DFT results

With GGA-PBEsol, we obtain for SrMgAg2Zn2 [P-3m1] a density of states within about 0.2 eV of the Fermi energy of 0.409 states/eV per atom, a free-carrier plasma energy averaged over all directions of 5.993 eV, a bare in-plane plasma frequency ωp,ab of 6.710 eV, an ωp ∥ c of 4.210 eV, an orientationally averaged ρλ figure of merit of 12.03 10⁻¹⁶ Ω m² and an in-plane ρλ product of 9.896 10⁻¹⁶ Ω m².

With HSE, we obtain for CdLuZnZr [I4/mmm, #139] a mean atomic volume of 21.6 Å3/atom.

Calculations on AgO₃Ru [Pmmm, #47] with LDA yield a density of states within about 0.2 eV of the Fermi energy of 0.612 states/eV per atom.

With PET-MAD-S 1.6 (machine-learned potential), we obtain for PTeY₂ [R-3m, #166] a lowest optical-branch frequency at the BZ center (negative for an imaginary mode) of 106.3 1/cm.

Calculations on L21 AlCo₂Ta (-1.5% [110] uniaxial strain) with PBEsol+DMFT yield a largest screened d-shell local moment in the paramagnetic phase of 0.483 Bohr magnetons, a maximum instantaneous local moment of a d shell of 1.454 Bohr magnetons and an effective mass enhancement of 1.858.

Calculations on MgZr3 [I4/mmm] (+0.75% biaxial strain in the (001) plane) with HSE yield a calculated bandgap of 0.00 eV.

Calculations on Sr4PtAu [P4/mmm] with PET-OMat-S (machine-learned potential) yield a Hill-averaged shear modulus GH of 12.25 GPa, an E_VRH of 32.44 GPa, a single-crystal elastic constant C11 of 46.08 GPa, a single-crystal elastic constant C12 of 33.35 GPa, a single-crystal elastic constant C13 of 13.02 GPa and a single-crystal elastic constant C33 of 65.78 GPa.

Calculations on CaLu₂S₃ [P-3m1, #164] with r²SCAN yield a density of states within about 0.2 eV of the Fermi energy of 0.293 states/eV per atom.

With HSE, we obtain for Br₄ClILa₂ [Amm2, #38] ([010]–[100] shear strain: +2.4%) a calculated direct band gap of 3.422 eV.

With r²SCAN, we obtain for ZrO2 [P42/nmc] (+1.5% shear strain between [100] and [001]) a mean distance to the closest neighbouring atom of 2.072 Å, a smallest first-neighbour distance of zirconium of 2.071 Å and a first-shell Zr bond distance (max.) of 2.076 Å.

Calculations on BaLaO [P4/nmm, #129] with HSE12s yield a calculated bandgap of 0.00 eV.

Calculations on ordered MgSe₀.₅Te₀.₅ [P3m1, #156] (under 4.5 GPa pressure) with HSE yield a calculated bandgap of 2.86 eV.

With mBEEF, we obtain for Hg₂Te₃Zn [Imm2, #44] a mean atomic volume of 32.7 Å3/atom.

Calculations on Y3AlN [Pm-3m] with LDA yield an E_f of -1.13 eV per atom.

Calculations on Hf₃Mg₃Ni₅Pd [Cmm2, #35] with GGA-PBEsol yield a bulk modulus B of 105 GPa.

Calculations on AgPd₂Pt [P4/mmm, #123] with HSE yield a mean atomic volume of 15.6 Å3/atom.

With HSE, we obtain for Ba2Cu2Cd2S5 [C2/m] a mean nearest-neighbour (NN) distance of copper for a coordination number of 3 of 2.305 Å.

With HSE06+BSE, we obtain for BaPbNb2N2O4 [I4mm] an Eb (lowest direct exciton) of 0.300 eV and an index of refraction at 589 nm (excitons included) of 2.601.

Calculations on Sc2FeCuCo4C2 [I4/mmm] with GGA-PBEsol yield a lowest optical-branch frequency at the BZ center (negative for an imaginary mode) of 77.11 1/cm.

When AgGaSe2 (I-42d) is measured, the band gap is 1.83 eV (chalcopyrite, 300 K). Calculations on chalcopyrite silver gallium selenide [I-42d, #122] with HSE yield a calculated bandgap of 1.42 eV.

Calculations on BiIn₄Sb₃ [I4mm, #107] (under 1 GPa pressure) with r2SCAN-L yield a density of states within about 0.2 eV of the Fermi energy of 0.300 states/eV per atom.

Calculations on CaF₆Ni [R-3, #148] (+4.5% strain along [1-100], no Poisson relaxation) with r²SCAN yield a mean distance to the closest neighbouring atom of 1.836 Å, a smallest first-neighbour distance of nickel of 1.773 Å and a first-shell Ni bond distance (max.) of 1.778 Å.

Calculations on Ge₂S₃SnTe [Cm, #8] with r²SCAN (remark: doubtful: it relaxed to a cell whose proportions differ from the given one's by over 8%) yield a mean atomic volume of 25.3 Å3/atom.

Calculations on Cd₅MgS₄SeTe [Pm, #6] with PET-OMAD-S (machine-learned potential) yield a S-wave velocity of the polycrystalline material of 1.796 km/s and an elastic-constant Debye temperature TD of 202.5 K.